Simulation summary

Task: estimate the HISS+SOC result for the (010) surface of SrMg2O3 (space group Immm) (6.2 Å film).
Answer: theoretical smallest direct gap 4.047 eV

Q: What does r2SCAN+rVV10 give for trigonal Mo3NbSe4Te4 (space group P3m1) (remark: doubtful: it includes the strain energy of another functional's geometry)?
A: The formation enthalpy is -0.54 eV per atom.

Q: What does SCAN give for TiInNi2O6 (space group R3)?
A: The near-Fermi-level density of states (DOS, window half-width ≈ 0.4 eV) is 0.203 states/eV per atom, the spin polarization near the Fermi level is 99.90 % and the maximum site-projected spin moment is 1.395 μB.

Q: What does PET-OMat-S (machine-learned potential) give for RhAl6Ge2 (space group P-62m)?
A: The volume per atom is 16.8 A^3/atom.

Task: estimate the optPBE-vdW result for hexagonal ZnRbP (space group P63/mmc).
Answer: electron effective mass m* 0.12 m_e

Q: What does PET-MAD-S 1.6 (machine-learned potential) give for MgTaOs2 (space group P4/mmm)?
A: The incompressibility is 171 GPa.

Task: estimate the DFT (PBEsol) result for a (110) film of W2PtPd3 (about 9 Å thick (on the ordered crystal's own axes), with Cu for the outermost Pd).
Answer: mean nearest-neighbour distance 2.592 Å, thickness excluding van der Waals radii 6.708 Å and minimum distance d_min from a substitution site to any atom in the rest of the slab 2.630 Å

Q: What does PBEsol+DMFT give for Cr replacing vanadium (Cr_{V}) (8-fold site) in hexagonal pentavanadium trisilicide (1 in 20)?
A: The largest long-lived d-shell local moment in the paramagnetic state is 0.441 μB and the largest equal-time local magnetic moment of any d shell is 1.947 μB.

Task: estimate the r2SCAN meta-GGA result for the neutral Ca vacancy (V_{Ca}) in orthorhombic InZnCa (space group Pnma) (24-atom cell).
Answer: average outward displacement of the defect's nearest neighbors -0.029 Å and largest atomic shift in the host crystal 0.152 Å

Task: estimate the MACE-MPA-0 (machine-learned potential) result for a neutral Cr-on-Mo antisite (next to 2 Cr, 8 Ir and 2 Mo) in Mo2CrIr5 (space group Amm2) (32-atom cell, from the pure elements).
Answer: ΔE_f 0.19 eV

Task: estimate the HSE06 hybrid DFT result for the (101) surface of SrSc2In3 (space group P4/mmm) (10.4 Å film).
Answer: electron work function 3.39 eV

Q: What does DFT (PBEsol) give for MoCu5 (space group R32)?
A: The magnetic moment per atom is 0.17 μ_B/atom.

Q: What does r2SCAN meta-GGA give for monoclinic ordered Hf0.5Ti0.5Ge2(110) (space group C2/m) (8.9 Å film) (remark: doubtful: it includes the strain energy of another functional's geometry)?
A: The surface energy γ is 1.14 J/m^2.

Task: estimate the HSE06 hybrid DFT result for monoclinic AgPdS4 (space group P2/c).
Answer: theoretical E_g 0.00 eV

Task: estimate the HSE06 hybrid DFT result for Ga substituting for Si in ZrNi2Si2 (space group I4/mmm) (25% Ga).
Answer: near-Fermi-level density of states (DOS, window half-width ≈ 0.4 eV) 0.442 states/eV per atom

Task: estimate the r2SCAN+rVV10 result for orthorhombic Fe8ReCo7 (space group Cmmm) (middle pair).
Answer: near-Fermi-level density of states (DOS, window half-width ≈ 0.4 eV) 0.468 states/eV per atom, spin polarization near the Fermi level -24.90 %, total spin moment m_s of the cell 73.45 μB and maximum site-projected spin moment 3.161 μB

Q: What does PBEsol+D3 give for triclinic PbSnLi4I8 (space group P-1) (remark: doubtful: it includes the strain energy of another functional's geometry)?
A: The formation enthalpy is -1.43 eV per atom.

Task: estimate the r2SCAN meta-GGA result for tetragonal Sn3ZnIr4Sr2 (space group P-4m2).
Answer: near-Fermi-level density of states (DOS, window half-width ≈ 0.4 eV) 0.395 states/eV per atom

Q: What does PET-OMat-S (machine-learned potential) give for tetragonal Ir2FeTi3(110) (space group P4/mmm) (10.3 Å film)?
A: The surface energy γ is 2.16 J/m^2.

Task: estimate the WC result for trigonal GaSiO3(11-20) (space group P-31m) (9.4 Å film).
Answer: valence band maximum below the vacuum level 7.32 eV

Q: What does r2SCAN meta-GGA give for monoclinic CuAu4Pd3 (space group C2/m)?
A: The shortest interatomic distance d_min is 2.750 Å.

Q: What does r2SCAN+SOC give for the (100) surface of Ir3RhAl4 (space group I4/mmm) (8.4 Å film) (remark: doubtful: it includes the strain energy of another functional's geometry)?
A: The surface energy γ is 2.07 J/m^2.

Q: What does r2SCAN-L give for tetragonal RhRuLaAs2 (space group I-4m2)?
A: The near-Fermi-level density of states (DOS, window half-width ≈ 0.4 eV) is 0.586 states/eV per atom.

Task: estimate the PET-OMat-S (machine-learned potential) result for monoclinic Cu4Ni3 (space group C2/m).
Answer: lowest optical phonon frequency at Γ (imaginary shown as negative) 15.70 cm⁻¹

Q: What does DFT (PBEsol) give for orthorhombic Zn2CdMg2Se5 (space group Imm2)?
A: The lowest optical phonon frequency at Γ (imaginary shown as negative) is 43.68 cm⁻¹.

Task: estimate the DFT-LDA result for orthorhombic lanthanum yttrium oxide (space group Pnma).
Answer: theoretical E_g 4.35 eV

Task: estimate the LDA+SOC result for tetragonal NiPtCo2 (space group I4/mmm).
Answer: magnetic moment per atom 1.08 μ_B/atom

Q: What does r2SCAN meta-GGA give for trigonal TiHf2SiC4 (space group P3m1)?
A: The formation enthalpy is -0.30 eV per atom.

Q: What does r2SCAN meta-GGA give for a neutral Mg-on-Ru antisite defect (Mg_{Ru}) (4-fold site) in hexagonal Ru6MgAs4 (space group P-6m2) (33-atom cell, from the pure elements)?
A: The ΔE_f is -0.03 eV.

Q: What does HSE06 hybrid DFT give for As replacing Te (As_{Te}) in orthorhombic HgCd3Se2Te2 (space group Amm2) (1 in 8)?
A: The theoretical largest spacing between adjacent energy levels near the Fermi level is 0.671 eV and the theoretical highest occupied to lowest unoccupied eigenvalue gap is 0.000 eV.

Q: What does r2SCAN meta-GGA give for a neutral Rb-on-Cs antisite in CsRbTe (space group P4/nmm) (24-atom cell)?
A: The average outward displacement of the defect's nearest neighbors is -0.052 Å and the largest atomic shift in the host crystal is 0.052 Å.

Task: estimate the rev-vdW-DF2+U result for Gd replacing Ti (Gd_{Ti}) in cubic SnTi3 (space group Pm-3m) (1 in 24).
Answer: near-Fermi-level density of states (DOS, window half-width ≈ 0.4 eV) 1.432 states/eV per atom, spin polarization near the Fermi level 0.67 %, total spin moment m_s of the cell 6.999 μB and maximum site-projected spin moment 6.995 μB